Within MS0, rhombohedral CeNiO₃ (space group R-3c, no. 167) is found to have an atomic volume of 11.0 Å3/atom.
tetragonal Ti₆Ga₂C (space group P4/mmm, no. 123) (uniaxial [001] strain of +1%) was studied in rMS-RPBEl, where its electronic DOS in a window of about ±0.2 eV centered on the Fermi energy equals 0.970 states/eV per atom.
Within DFT (PBEsol), tetragonal Nb₅Cr (space group P4/mmm, no. 123) is found to have an atomic volume of 16.5 Å3/atom.
Within optPBE-vdW, orthorhombic Ta₆MoRh (space group Cmmm, no. 65) is found to have an atomic volume of 17.4 Å3/atom.
Within DFT-LDA, cubic MgYAuGa (space group F-43m, no. 216) (uniaxial [110] strain of +1%) (remark: doubtful) is found to have an electronic DOS in a window of about ±0.2 eV centered on the Fermi energy of 0.327 states/eV per atom and a Fermi-surface average of vF of 8.354 10⁵ m/s.
Within PET-OMat-S (machine-learned potential), tetragonal Ga₂GeTe (space group I-42d, no. 122) is found to have a c44 of 33.23 GPa, a max. Γ phonon freq. (computed cell) of 271.0 cm^-1, a Hill-averaged Poisson ratio of 0.237, an isotropic aggregate VP of 3.859 km s⁻¹, a polycrystalline transverse sound velocity of 2.265 km s⁻¹ and a Debye temperature from elastic constants of 246.8 K.
Within SevenNet-l3i5 (machine-learned potential), rhombohedral ordered ZnS₀.₈Se₀.₂ (space group R3m, no. 160) is found to have a formation enthalpy of -0.79 eV/atom.
CaPdN (space group P4/mmm) was studied in r2SCAN-L, where its electronic DOS in a window of about ±0.2 eV centered on the Fermi energy equals 0.564 states/eV per atom and its Fermi-surface average of vF equals 4.525 10⁵ m/s.